{"formula": "Ti3RuCoCu intermetallic", "sg": "P4mm", "xc": "DFT (PBEsol)", "density of states within about 0.4 eV of the Fermi energy [states/eV per atom]": 0.928}